Computed values

formula & case & method & remark & result \\
\hline
amorphous In-Ga-Zn oxide (In:Ga:Zn = 2:1:3) & O atom (bonded to 1 Ga and 3 Zn; 2.88 Å from the defect) at an O vacancy holding two H (charge +2; as one H on metal and a hydroxyl; the missing O was bonded to 3 In and 1 Zn; nearest metals In at 2.0 Å, Zn at 2.3 Å, In at 2.4 Å, In at 2.8 Å and Zn at 2.8 Å) & DFT-r2SCAN & such values missed their lab check; a learned potential made the glass; the sign means little, as η is near 1 & ¹⁷O quadrupole coupling constant (C_Q) 2.73 MHz; asymmetry parameter η of the electric field gradient tensor 0.94 \\
amorphous Ga-Zn oxide (Ga:Zn = 1:1) & O atom (bonded to 1 Ga and 2 Zn; 3.33 Å from the defect) at an O vacancy (charge 0; the missing O was bonded to 3 Ga; nearest metals Ga at 1.5 Å, Ga at 1.9 Å, Ga at 2.1 Å, Zn at 3.2 Å and Zn at 3.6 Å) & HSE06 on r2SCAN geometries & such values missed their lab check; a learned potential made the glass; includes a lasting rearrangement of the glass & ¹⁷O quadrupole coupling constant (C_Q) 4.52 MHz \\
amorphous indium-zinc oxide (1:2 In:Zn) & O atom (bonded to 3 In and 1 Zn; 3.06 Å from the defect) at an O vacancy (charge +2; the missing O was bonded to 1 In and 3 Zn; nearest metals Zn at 1.8 Å, In at 2.5 Å, Zn at 2.5 Å, Zn at 2.6 Å and In at 3.3 Å) & LAK on r2SCAN geometries & such values missed their lab check; a learned potential made the glass; includes a lasting rearrangement of the glass & ¹⁷O quadrupole coupling constant (C_Q) -2.30 MHz \\
amorphous In-Ga-Zn-O (In:Ga:Zn = 4:1:1) & O atom (bonded to 2 In, 1 Ga and 1 Zn; 3.68 Å from the defect) at an O vacancy with one H 4.1 Å away (charge -1; as H on metal; the missing O was bonded to 3 In and 1 Ga; the metals nearest to the vacant site are In at 1.6 Å, In at 1.7 Å, In at 2.5 Å, In at 3.3 Å and In at 3.4 Å) & LAK on r2SCAN geometries & such values missed their lab check; a learned potential made the glass; it may ionize in a larger cell; metals trap two of the electrons, and in HSE06 such forms are almost never as stable as charge +1 & ¹⁷O quadrupole coupling constant (C_Q) 4.29 MHz \\
amorphous In-Ga-Zn oxide (In:Ga:Zn = 2:3:1) & O atom (bonded to 2 In, 1 Ga and 1 Zn; 2.68 Å from the defect) at an O vacancy (charge 0; the missing O was bonded to 2 In and 2 Ga; nearest metals Ga at 1.6 Å, In at 1.8 Å, In at 2.5 Å, Ga at 2.8 Å and Zn at 2.9 Å) & DFT-r2SCAN & such values missed their lab check; a learned potential made the glass & ¹⁷O quadrupole coupling constant (C_Q) 4.76 MHz; asymmetry parameter η of the electric field gradient tensor 0.40 \\
amorphous In-Ga-Zn-O (In:Ga:Zn = 2:1:2) & O atom (bonded to 1 In, 1 Ga and 2 Zn; 2.97 Å from the defect) at an O vacancy holding two H (charge 0; as two H on metals; the missing O was bonded to 2 In and 1 Zn; nearest metals Zn at 2.0 Å, In at 2.1 Å, Zn at 2.9 Å, In at 3.1 Å and Zn at 3.4 Å) & HSE06 on r2SCAN geometries & such values missed their lab check; a learned potential made the glass; includes a lasting rearrangement of the glass; the sign means little, as η is near 1 & ¹⁷O quadrupole coupling constant (C_Q) 1.80 MHz \\
amorphous In-Ga-Zn-O (In:Ga:Zn = 1:3:6) & O atom (bonded to 1 In and 3 Zn; 3.08 Å from the defect) at an O vacancy with one H 3.6 Å away (charge -1; as H on metal; the missing O was bonded to 4 Zn; the metals nearest to the vacant site are Zn at 1.6 Å, In at 1.6 Å, Zn at 1.9 Å, Zn at 3.3 Å and Zn at 3.5 Å) & DFT-r2SCAN & such values missed their lab check; a learned potential made the glass; metals trap two of the electrons, and in HSE06 such forms are almost never as stable as charge +1; the sign means little, as η is near 1 & ¹⁷O quadrupole coupling constant (C_Q) 1.24 MHz; asymmetry parameter η of the electric field gradient tensor 0.99 \\
amorphous In-Ga-Zn-O (In:Ga:Zn = 1:4:1) & O atom (bonded to 3 Ga; 2.58 Å from the defect) at interstitial H (charge -1; as H on metal; nearest metals Ga at 1.8 Å, In at 1.9 Å, Ga at 2.8 Å, Ga at 3.0 Å and Zn at 3.2 Å) & HSE06 on r2SCAN geometries & such values missed their lab check; a learned potential made the glass; usually not the lowest form at this charge & ¹⁷O quadrupole coupling constant (C_Q) 6.48 MHz \\
In$_{2}$O$_{3}$ with an amorphous structure & O atom (bonded to 4 In; 3.11 Å from the defect) at an O vacancy holding two H (charge 0; as two H on metals; the missing O was bonded to 3 In; nearest metals In at 2.2 Å, In at 2.3 Å, In at 2.4 Å, In at 3.2 Å and In at 3.2 Å) & HSE06 on r2SCAN geometries & such values missed their lab check; a learned potential made the glass & ¹⁷O quadrupole coupling constant (C_Q) 2.53 MHz \\
amorphous In-Zn oxide (In:Zn = 1:5) & O atom (bonded to 1 In and 3 Zn; 2.59 Å from the defect) at interstitial H (charge -1; as H on metal; nearest metals In at 1.8 Å, Zn at 1.8 Å, Zn at 2.8 Å, Zn at 2.9 Å and Zn at 3.0 Å) & LAK on r2SCAN geometries & such values missed their lab check; a learned potential made the glass; usually not the lowest form at this charge & ¹⁷O quadrupole coupling constant (C_Q) -1.92 MHz \\
amorphous In-Ga oxide (In:Ga = 2:1) & O atom (bonded to 2 In and 2 Ga; 2.31 Å from the defect) at an O vacancy holding one H (charge -1; as H on metal; the missing O was bonded to 1 In and 2 Ga; nearest metals Ga at 1.7 Å, Ga at 1.9 Å, In at 1.9 Å, In at 3.2 Å and In at 3.3 Å) & LAK on r2SCAN geometries & such values missed their lab check; a learned potential made the glass; it may ionize in a larger cell; metals trap two of the electrons, and in HSE06 such forms are almost never as stable as charge +1; the sign means little, as η is near 1 & ¹⁷O quadrupole coupling constant (C_Q) -2.14 MHz \\
amorphous indium-zinc oxide (5:1 In:Zn) & O atom (bonded to 3 In and 1 Zn at 2.04 to 2.49 Å), defect-free, quenched sample 7 & DFT-r2SCAN & such values missed their lab check; a learned potential made the glass & ¹⁷O quadrupole coupling constant (C_Q) 3.18 MHz; asymmetry parameter η of the electric field gradient tensor 0.26 \\
amorphous In-Ga-Zn-O (In:Ga:Zn = 1:3:2) & O atom (bonded to 2 Ga and 2 Zn at 1.87 to 2.26 Å), defect-free, quenched sample 6 & HSE06 on r2SCAN geometries & such values missed their lab check; a learned potential made the glass & ¹⁷O quadrupole coupling constant (C_Q) 3.20 MHz \\
amorphous In-Ga-Zn-O (In:Ga:Zn = 10:1:1) & O atom (bonded to 2 In and 2 Zn; 2.75 Å from the defect) at interstitial H (charge -1; as H on metal; nearest metals Zn at 1.8 Å, In at 1.9 Å, In at 2.9 Å, In at 3.3 Å and In at 3.4 Å) & DFT-r2SCAN & such values missed their lab check; a learned potential made the glass; the structure isn't a minimum in HSE06; usually not the lowest form at this charge & ¹⁷O quadrupole coupling constant (C_Q) 2.57 MHz; asymmetry parameter η of the electric field gradient tensor 0.82 \\
Ga$_{2}$O$_{3}$ with an amorphous structure & O atom (bonded to 3 Ga at 1.78 to 2.00 Å), defect-free, quenched sample 8 & HSE06 on r2SCAN geometries & such values missed their lab check; a learned potential made the glass; the sign means little, as η is near 1 & ¹⁷O quadrupole coupling constant (C_Q) 5.07 MHz \\
amorphous indium-gallium oxide (1:5 In:Ga) & O atom (bonded to 1 In and 2 Ga at 1.87 to 2.13 Å), defect-free, quenched sample 8 & DFT-r2SCAN & such values missed their lab check; a learned potential made the glass & ¹⁷O quadrupole coupling constant (C_Q) 5.32 MHz; asymmetry parameter η of the electric field gradient tensor 0.48 \\
amorphous In-Ga-Zn oxide (In:Ga:Zn = 3:2:1) & O atom (bonded to 3 In and 1 Ga; 2.76 Å from the defect) at interstitial H (charge -1; as a hydroxyl; nearest metals Zn at 2.4 Å, Ga at 2.4 Å, Ga at 2.5 Å, Ga at 2.7 Å and In at 2.9 Å) & HSE06 on r2SCAN geometries & such values missed their lab check; a learned potential made the glass; metals trap two of the electrons, and in HSE06 such forms are almost never as stable as charge +1; includes a lasting rearrangement of the glass & ¹⁷O quadrupole coupling constant (C_Q) 2.40 MHz \\
amorphous In-Ga oxide (In:Ga = 1:2) & O atom (bonded to 4 Ga at 1.86 to 2.21 Å), defect-free, quenched sample 8 & HSE06 on r2SCAN geometries & such values missed their lab check; a learned potential made the glass & ¹⁷O quadrupole coupling constant (C_Q) 2.78 MHz \\
a-InGaZnO$_{4}$ model prepared by cooling at 3 K/ps & O atom (bonded to 1 In and 2 Ga; to 2 In and 2 Ga without the defect; 3.31 Å from the defect) at an O vacancy (charge +2; the missing O was bonded to 3 Ga; nearest metals Ga at 1.6 Å, Ga at 2.1 Å, Ga at 2.7 Å, Ga at 2.7 Å and In at 3.2 Å) & LAK on r2SCAN geometries & such values missed their lab check; a learned potential made the glass; includes a lasting rearrangement of the glass & ¹⁷O quadrupole coupling constant (C_Q) 3.15 MHz \\
amorphous In-Ga-Zn oxide (In:Ga:Zn = 5:1:6) & O atom (bonded to 4 Zn; 3.80 Å from the defect) at an O vacancy (charge +2; the missing O was bonded to 1 In, 1 Ga and 2 Zn; nearest metals Zn at 1.9 Å, Zn at 2.2 Å, Ga at 2.4 Å, In at 2.6 Å and Zn at 3.1 Å) & LAK on r2SCAN geometries & such values missed their lab check; a learned potential made the glass & ¹⁷O quadrupole coupling constant (C_Q) 1.55 MHz \\
amorphous In-Ga-Zn-O (In:Ga:Zn = 3:1:1) & O atom (bonded to 1 In, 1 Ga and 1 Zn at 1.85 to 2.25 Å), defect-free, quenched sample 7 & DFT-r2SCAN & such values missed their lab check; a learned potential made the glass & ¹⁷O quadrupole coupling constant (C_Q) 2.02 MHz; asymmetry parameter η of the electric field gradient tensor 0.35 \\
amorphous gallium-zinc oxide (2:1 Ga:Zn) & O atom (bonded to 1 Ga and 2 Zn; 3.58 Å from the defect) at interstitial H (charge +1; as a hydroxyl; nearest metals Ga at 2.4 Å, Zn at 2.5 Å, Ga at 2.6 Å, Ga at 3.0 Å and Ga at 3.1 Å) & LAK on r2SCAN geometries & such values missed their lab check; a learned potential made the glass; the sign means little, as η is near 1 & ¹⁷O quadrupole coupling constant (C_Q) 4.19 MHz \\
amorphous gallium-zinc oxide (5:1 Ga:Zn) & O atom (bonded to 3 Ga; 3.53 Å from the defect) (the lower in coupling of 2 such) at interstitial H (charge -1; as a hydroxyl; nearest metals Ga at 2.4 Å, Ga at 2.6 Å, Ga at 2.7 Å, Zn at 3.0 Å and Ga at 3.2 Å) & DFT-r2SCAN & such values missed their lab check; a learned potential made the glass; metals trap two of the electrons & ¹⁷O quadrupole coupling constant (C_Q) 4.87 MHz; asymmetry parameter η of the electric field gradient tensor 0.55 \\
amorphous indium-zinc oxide (1:1 In:Zn) & O atom (bonded to 2 In and 2 Zn at 1.92 to 2.24 Å), defect-free, quenched sample 5 & HSE06 on r2SCAN geometries & such values missed their lab check; a learned potential made the glass & ¹⁷O quadrupole coupling constant (C_Q) -1.26 MHz \\